{"formula": "InAl2P3", "sg": "I-4m2", "xc": "PBEsol", "ρ [g/cm^3]": 3.296, "mean nearest-neighbour distance [angstrom]": 2.401, "lattice parameter a [angstrom]": 3.963, "c lattice constant [angstrom]": 16.79, "mean distance between the phosphorus site and the 4 closest atoms [angstrom]": 2.427}
{"formula": "orthorhombic TaRuO4", "sg": "No. 65", "xc": "LDA", "ρ [g/cm^3]": 8.816, "mean nearest-neighbour distance [angstrom]": 1.986, "lattice parameter a [angstrom]": 6.436, "lattice constant b [angstrom]": 6.544, "c lattice constant [angstrom]": 3.095, "mean distance between the tantalum site and the 6 closest atoms [angstrom]": 1.995}
{"formula": "monoclinic VTaS5", "sg": "No. 6", "case": "pressure: 10 GPa", "xc": "PBEsol", "ρ [g/cm^3]": 5.849, "mean nearest-neighbour distance [angstrom]": 2.252, "maximum distance from S to its first-shell neighbors [angstrom]": 2.400, "ΔV/V [%]": -20.44}
{"formula": "trigonal dimolybdenum nitride (Mo2N)", "sg": "No. 164", "xc": "PBEsol", "ρ [g/cm^3]": 9.573, "mean nearest-neighbour distance [angstrom]": 2.126, "lattice parameter a [angstrom]": 2.844, "c lattice constant [angstrom]": 5.099, "mean distance between the molybdenum site and the 3 closest atoms [angstrom]": 2.126, "experiment": "Mo2N (phase not stated): density 9.46 g/cm³"}
{"formula": "rhombohedral ScAuO2", "sg": "No. 166", "xc": "PBE", "remark": "doubtful", "ρ [g/cm^3]": 8.019}
{"formula": "orthorhombic AgCo", "sg": "No. 65", "xc": "PBEsol", "ρ [g/cm^3]": 10.14, "mean nearest-neighbour distance [angstrom]": 2.514, "lattice parameter a [angstrom]": 5.463, "lattice constant b [angstrom]": 14.87, "c lattice constant [angstrom]": 2.691, "mean distance between the silver site and the 12 closest atoms [angstrom]": 2.747}
{"formula": "Sr2AlSbO6", "sg": "Fm-3m", "xc": "PBE", "ρ [g/cm^3]": 5.746, "mean nearest-neighbour distance [angstrom]": 2.109, "lattice parameter a [angstrom]": 7.859, "mean distance between the antimony site and the 6 closest atoms [angstrom]": 1.996}
{"formula": "orthorhombic PtWSi", "sg": "No. 63", "xc": "LDA", "ρ [g/cm^3]": 15.56, "mean nearest-neighbour distance [angstrom]": 2.552, "lattice parameter a [angstrom]": 4.293, "lattice constant b [angstrom]": 8.807, "c lattice constant [angstrom]": 4.597, "mean distance between the platinum site and the 10 closest atoms [angstrom]": 2.710}
{"formula": "LaBiAl2O6", "sg": "I-42m", "xc": "PBE", "ρ [g/cm^3]": 7.461, "mean nearest-neighbour distance [angstrom]": 2.037, "lattice parameter a [angstrom]": 5.371, "c lattice constant [angstrom]": 7.683, "mean distance between the bismuth site and the 4 closest atoms [angstrom]": 2.474}
{"formula": "Cu2ZnSiSe4", "sg": "I-42m", "xc": "LDA", "ρ [g/cm^3]": 5.528, "mean nearest-neighbour distance [angstrom]": 2.331, "lattice parameter a [angstrom]": 5.442, "c lattice constant [angstrom]": 10.88, "mean distance between the selenium site and the 4 closest atoms [angstrom]": 2.357, "experiment": "Cu2ZnSiSe4 (orthorhombic wurtz-stannite, Pmn21): density 5.22 g/cm³ (observed)"}
{"formula": "delta-WN", "sg": "P-6m2", "xc": "PBE", "ρ [g/cm^3]": 15.83, "mean nearest-neighbour distance [angstrom]": 2.205, "lattice parameter a [angstrom]": 2.867, "c lattice constant [angstrom]": 2.914, "mean distance between the tungsten site and the 6 closest atoms [angstrom]": 2.205, "experiment": "density 15940 kg/m³ (hexagonal), a = 2.893, c = 2.826 Å (simple hexagonal, 298 K)"}
{"formula": "cubic perovskite caesium lead bromide", "case": "-1.5% axial strain in the [110] direction", "xc": "r²SCAN", "ρ [g/cm^3]": 4.629, "mean nearest-neighbour distance [angstrom]": 3.196, "minimum first-shell distance around Br [angstrom]": 2.960, "maximum distance from Br to its first-shell neighbors [angstrom]": 2.968, "mean lateral strain ε_lat [%]": 0.558, "experiment": "unstrained CsPbBr3 (orthorhombic, Pnma): density 4.86 g/cm³"}
{"formula": "cubic ordered Al0.75Sc0.25N", "sg": "No. 215", "case": "+0.8% axial strain in the [110] direction", "xc": "PBE", "ρ [g/cm^3]": 3.237, "mean nearest-neighbour distance [angstrom]": 1.948, "minimum first-shell distance around N [angstrom]": 1.931, "maximum distance from N to its first-shell neighbors [angstrom]": 2.065, "mean lateral strain ε_lat [%]": -0.231}
{"formula": "orthorhombic LiMgP", "sg": "No. 62", "xc": "PBE", "ρ [g/cm^3]": 2.169, "mean nearest-neighbour distance [angstrom]": 2.549, "lattice parameter a [angstrom]": 6.512, "lattice constant b [angstrom]": 3.873, "c lattice constant [angstrom]": 7.553, "mean distance between the lithium site and the 4 closest atoms [angstrom]": 2.510}
{"formula": "trigonal CaPbSb4O12", "sg": "No. 162", "xc": "PBEsol", "ρ [g/cm^3]": 6.081, "mean nearest-neighbour distance [angstrom]": 2.058, "lattice parameter a [angstrom]": 5.302, "c lattice constant [angstrom]": 10.39, "mean distance between the lead site and the 6 closest atoms [angstrom]": 2.552}
{"formula": "Ta2WNbP4", "sg": "P3m1", "xc": "PBEsol", "ρ [g/cm^3]": 10.43, "mean nearest-neighbour distance [angstrom]": 2.493, "lattice parameter a [angstrom]": 3.269, "c lattice constant [angstrom]": 13.12, "mean distance between the niobium site and the 6 closest atoms [angstrom]": 2.512}
{"formula": "rhombohedral Al2Hf5C3", "sg": "No. 166", "xc": "PBEsol", "ρ [g/cm^3]": 10.53, "mean nearest-neighbour distance [angstrom]": 2.390, "lattice parameter a [angstrom]": 3.253, "c lattice constant [angstrom]": 50.73, "Hf-site bond distance averaged over the first neighbor shell [angstrom]": 2.263}
{"formula": "tetragonal WZrO5", "sg": "No. 107", "xc": "PBEsol", "ρ [g/cm^3]": 4.312, "mean nearest-neighbour distance [angstrom]": 1.872, "lattice parameter a [angstrom]": 5.303, "c lattice constant [angstrom]": 9.725, "mean distance between the zirconium site and the 5 closest atoms [angstrom]": 2.022}
{"formula": "orthorhombic Cu2PdAuCe4", "sg": "No. 47", "xc": "PBE", "ρ [g/cm^3]": 9.538, "mean nearest-neighbour distance [angstrom]": 2.981, "lattice parameter a [angstrom]": 4.124, "lattice constant b [angstrom]": 6.450, "c lattice constant [angstrom]": 6.486, "mean distance between the palladium site and the 12 closest atoms [angstrom]": 3.160}
{"formula": "SrO", "sg": "P4/nmm", "xc": "PBE+D3(BJ)", "ρ [g/cm^3]": 5.159, "mean nearest-neighbour distance [angstrom]": 2.438, "lattice parameter a [angstrom]": 4.419, "c lattice constant [angstrom]": 3.415, "mean distance between the strontium site and the 4 closest atoms [angstrom]": 2.438, "experiment": "SrO (cubic, Fm-3m): density 5.1 g/cm³ (298 K)"}
{"formula": "orthorhombic NiTiGeSi", "sg": "No. 31", "xc": "PBEsol", "ρ [g/cm^3]": 6.407, "mean nearest-neighbour distance [angstrom]": 2.409, "lattice parameter a [angstrom]": 3.838, "lattice constant b [angstrom]": 5.561, "c lattice constant [angstrom]": 5.033, "mean distance between the titanium site and the 12 closest atoms [angstrom]": 2.796}
{"formula": "orthorhombic AlScTe2H2", "sg": "No. 25", "xc": "PBEsol", "ρ [g/cm^3]": 5.413, "mean nearest-neighbour distance [angstrom]": 2.227, "lattice parameter a [angstrom]": 3.408, "lattice constant b [angstrom]": 3.934, "c lattice constant [angstrom]": 7.533, "mean distance between the aluminum site and the 2 closest atoms [angstrom]": 1.821}
{"formula": "tetragonal ZrMg2SiP4", "sg": "No. 82", "case": "pressure: 10 GPa", "xc": "PBEsol", "ρ [g/cm^3]": 3.907, "mean nearest-neighbour distance [angstrom]": 2.414, "mean distance between the zirconium site and the 4 closest atoms [angstrom]": 2.733}
{"formula": "tetragonal thallium gallium ditelluride (TlGaTe2)", "sg": "No. 123", "xc": "PBEsol", "ρ [g/cm^3]": 7.812, "mean nearest-neighbour distance [angstrom]": 3.139, "lattice parameter a [angstrom]": 5.987, "c lattice constant [angstrom]": 3.139, "mean distance between the thallium site and the 6 closest atoms [angstrom]": 3.300}
{"formula": "hexagonal Ta5HfN6", "sg": "No. 187", "xc": "PBE", "ρ [g/cm^3]": 14.83, "mean nearest-neighbour distance [angstrom]": 2.215, "lattice parameter a [angstrom]": 2.993, "c lattice constant [angstrom]": 16.85, "mean distance between the tantalum site and the 6 closest atoms [angstrom]": 2.219}
{"formula": "3R-TaSe2", "sg": "R3m", "xc": "PBE+D3(BJ)", "ρ [g/cm^3]": 8.836, "mean nearest-neighbour distance [angstrom]": 2.595, "lattice parameter a [angstrom]": 3.425, "c lattice constant [angstrom]": 18.81, "mean distance between the tantalum site and the 6 closest atoms [angstrom]": 2.596, "experiment": "density 8.6 g/cm³ (3R), a = 3.428 Å (3R)"}
{"formula": "rhombohedral PdCoFe2", "sg": "No. 160", "xc": "PBE", "ρ [g/cm^3]": 8.983, "mean nearest-neighbour distance [angstrom]": 2.506, "lattice parameter a [angstrom]": 2.683, "c lattice constant [angstrom]": 24.65, "mean distance between the palladium site and the 12 closest atoms [angstrom]": 2.678}
{"formula": "Hf4Ga3Al", "sg": "Pmmm", "xc": "PBEsol", "ρ [g/cm^3]": 11.04, "mean nearest-neighbour distance [angstrom]": 2.904, "lattice parameter a [angstrom]": 2.984, "lattice constant b [angstrom]": 5.958, "c lattice constant [angstrom]": 8.034, "mean distance between the hafnium site and the 12 closest atoms [angstrom]": 2.935}
{"formula": "orthorhombic Zr2HfSiO8", "sg": "No. 25", "xc": "PBE", "ρ [g/cm^3]": 6.504, "mean nearest-neighbour distance [angstrom]": 1.989, "lattice parameter a [angstrom]": 3.485, "lattice constant b [angstrom]": 3.516, "c lattice constant [angstrom]": 10.77, "mean distance between the silicon site and the 4 closest atoms [angstrom]": 1.915}
{"formula": "Ag2BiSbS4", "sg": "C2/m", "xc": "PBEsol", "ρ [g/cm^3]": 6.744, "mean nearest-neighbour distance [angstrom]": 2.723, "lattice parameter a [angstrom]": 12.49, "lattice constant b [angstrom]": 3.954, "c lattice constant [angstrom]": 6.846, "β angle of the conventional unit cell [°]": 100.6}
{"formula": "rhombohedral AgPNCl", "sg": "No. 160", "xc": "rev-vdW-DF2", "ρ [g/cm^3]": 5.125, "mean nearest-neighbour distance [angstrom]": 2.292, "lattice parameter a [angstrom]": 2.960, "c lattice constant [angstrom]": 24.12, "mean distance between the phosphorus site and the 3 closest atoms [angstrom]": 1.922}
{"formula": "LiCuCl2", "sg": "R-3m", "xc": "r²SCAN", "ρ [g/cm^3]": 3.530, "mean nearest-neighbour distance [angstrom]": 2.548, "lattice parameter a [angstrom]": 3.628, "c lattice constant [angstrom]": 17.50, "mean distance between the copper site and the 6 closest atoms [angstrom]": 2.543}